Compound & Symmetry & System & Theory & Remark & Defect formation energy [eV] \\
\hline
Ca-Mg-Hf compound CaMg$_{4}$Hf & P$\bar{6}$m2 & neutral Mg vacancy defect (site 2 of 3), pure-element reservoirs, 36-atom supercell & PET-OMat-S (machine-learned potential) & - & 0.7 \\
cadmium zinc oxide (CdZnO$_{2}$) & R3m & neutral Zn vacancy defect, pure-element reservoirs, 28-atom supercell & PBE+D3 & doubtful: it includes the strain energy of another functional's geometry & 5.6 \\
barium iridium oxide (Ba$_{2}$IrO$_{4}$) & I4/mmm & neutral O vacancy defect (next to 2 Ir), pure-element reservoirs, 35-atom supercell & DFT (PBE) & doubtful: it includes the strain energy of another functional's geometry & 3.0 \\
MgSiO$_{3}$ & C2/m & neutral antisite Mg on the Si sublattice, pure-element reservoirs, 30-atom supercell & DFT (PBEsol) & - & 4.2 \\
Ta-Ir-Co compound TaIrCo$_{2}$ & P4/mmm & neutral antisite Co on the Ta sublattice, pure-element reservoirs, 32-atom supercell & r2SCAN meta-GGA & doubtful: it includes the strain energy of another functional's geometry & 1.3 \\
Ge$_{3}$SiO$_{8}$ & C2 & neutral Ge vacancy defect (site 2 of 2), pure-element reservoirs, 24-atom supercell & r2SCAN meta-GGA & - & 9.2 \\
Cd2HgS2Se & P3m1 & neutral Se vacancy, under +1.6% of biaxial strain in the (0001) plane (on the ordered crystal's own axes), 24-atom cell, from the pure elements & DFT (PBE) & - & 1.5 \\
hafnium zirconium titanium nitride (HfZrTi$_{2}$N$_{4}$) & Pmm2 & neutral Zr vacancy defect, pure-element reservoirs, 32-atom supercell & DFT (PBEsol) & - & 4.0 \\
SrAuSi3 & I4mm & neutral Si vacancy (5-fold site), 25-atom cell, from the pure elements & MACE-MPA-0 (machine-learned potential) & - & 1.2 \\
potassium tantalum niobium oxide (K$_{2}$TaNbO$_{6}$) & P4mm & neutral O vacancy defect (next to 2 Ta), pure-element reservoirs, 30-atom supercell & DFT (PBE) & - & 5.9 \\
Al$_{2}$SeS & R3m & neutral Al vacancy defect (site 1 of 4), pure-element reservoirs, 32-atom supercell & r²SCAN+rVV10 & doubtful: it includes the strain energy of another functional's geometry & 2.9 \\
tungsten molybdenum nitride (W$_{3}$Mo$_{2}$N$_{5}$) & Cm & neutral interstitial B, pure-element reservoirs, 30-atom supercell & DFT (PBEsol) & - & 3.0 \\